Calculated properties

ordered PbSe0.25S0.75 (Pm-3m) by B3PW91 (remark: doubtful: it includes the strain energy of another functional's geometry) -> energy of mixing from PbSe and PbS in the Fm-3m structure 10.93 meV/atom